DFT results

Compound, System, Method, Remark, +2/0 trap level above the silicon valence band edge [eV], +1/0 trap level above the silicon valence band edge [eV]
regular Si-Si bond with added H and OH near the interface of nitrided SiO2 on Si(001), 1.2 angstroms inside the silicon from interface 1, HISS, one site in one model; one charge is only metastable; a lower structure may be missing; includes a wider rearrangement of the stack; the same calculation in HSE06 missed its lab check, -0.37, -2.07